Computed values

bare AlN(10-10), surface N atom (bonded to 3 Al, and to Al of the adsorbate; level with the adsorbate-free surface's top heavy atom; one of 2 alike) beside reacted AlCl3 (split into AlCl2 (on Al and N) and Cl (on Al)), coverage 1.08 per nm² by r2SCAN+rVV10 (remark: other products may be lower) → shortest N–Al bond length 1.88 Å, longest N–Al bond length 1.91 Å, N(surface)-Al(adsorbate) bond distance 1.89 Å